monoclinic ScGe2SbSe4S (Cm, monoclinic); HSE12+SOC; hole mass (harmonic mean over directions) 0.176 m_e